Formula & Space group & System & Functional & Remark & Result \\
\hline
Cr₃Pd₂ (110) & I4/mmm, #139 & film 7.8 angstroms in thickness & r²SCAN & - & mean distance to the nearest neighbour 2.353 Å; distance between the film's outermost nuclei 5.962 Å; shortest distance between two atoms 2.200 Å \\
VHfTaC3 & I4mm & (110) surface, 4.4 Å film & r²SCAN & - & mean distance to the nearest neighbour 2.094 Å; distance between the film's outermost nuclei 2.284 Å; shortest distance between two atoms 1.972 Å \\
Hf₂S₃Se & Pm, #6 & atomically thin sheet, 1 ML & HSE06+D3 & - & mean distance to the nearest neighbour 2.554 Å; height between the outermost atoms 3.031 Å; lattice constant a 3.651 Å; lattice constant b 6.321 Å \\
BaIrGeO₆ (112̄0) & P312, #149 & film 5.1 angstroms in thickness & r²SCAN & not the ground state & mean distance to the nearest neighbour 1.852 Å; distance between the film's outermost nuclei 5.269 Å; shortest distance between two atoms 1.688 Å \\
GaAl₂N₃ & - & (010) slab, ~14 Å thick ({110} of the parent cubic lattice), outermost Al replaced by Sc & PBEsol & - & mean distance to the nearest neighbour 1.892 Å; height between the outermost atoms 12.96 Å; distance from a replaced site to the nearest atom of the rest of the film 1.981 Å \\
ZrRuIn (010) & Cmcm, #63 & film 11.8 angstroms in thickness & r²SCAN & - & mean distance to the nearest neighbour 2.738 Å; distance between the film's outermost nuclei 9.468 Å; shortest distance between two atoms 2.689 Å \\
NbPd3Zn2 & P4/mmm & (110) surface, 6.0 Å film & r²SCAN & - & mean distance to the nearest neighbour 2.618 Å; distance between the film's outermost nuclei 4.237 Å; shortest distance between two atoms 2.584 Å \\
Cs₂Li₃Br₅ (010) & C2/m, #12 & film 4.3 angstroms in thickness & HSE06 & - & mean distance to the nearest neighbour 2.670 Å; distance between the film's outermost nuclei 4.383 Å; shortest distance between two atoms 2.421 Å \\
BaInAs (001) & Pnma, #62 & film 9.5 angstroms in thickness & r²SCAN & - & mean distance to the nearest neighbour 2.939 Å; distance between the film's outermost nuclei 8.475 Å; shortest distance between two atoms 2.702 Å \\
Sc₂InN & - & (101̄0) slab, roughly 14 angstroms thick, using the ordered phase's crystallographic axes, outermost indium atoms replaced by aluminum & PBEsol & - & mean distance to the nearest neighbour 2.382 Å; height between the outermost atoms 12.73 Å; distance from a replaced site to the nearest atom of the rest of the film 2.955 Å \\
MgSc3In & Cmcm & (001) surface, 9.3 Å film & r²SCAN & - & mean distance to the nearest neighbour 3.045 Å; distance between the film's outermost nuclei 7.319 Å; shortest distance between two atoms 3.005 Å \\
LaCuAlSi₂ (100) & I4̄m2, #119 & film 8.1 angstroms in thickness & r²SCAN & - & mean distance to the nearest neighbour 2.576 Å; distance between the film's outermost nuclei 6.761 Å; shortest distance between two atoms 2.387 Å \\